| formula | case | method | remark | initial-state O 1s core-level shift (CLS) from the mean O binding energy in the defect-free film [eV] | initial-state O 1s core-level binding energy shift relative to the same atom in the defect-free structure [eV] |
|---|---|---|---|---|---|
| InGaZnO$_4$ in a low-density amorphous state at 4.75 g/cm³ | O atom (bonded to 1 In and 2 Ga; 3.49 Å from the defect) at interstitial H (charge +1; as a hydroxyl; nearest metals Ga at 2.6 Å, In at 2.8 Å, Ga at 2.9 Å, Zn at 3.0 Å and Zn at 3.4 Å) | r2SCAN | not checked against measurements; a learned potential made the glass; without the cell's charged background, about 0.2 eV higher per unit of positive charge; with the core hole its sign may differ | 0.18 | 0.48 |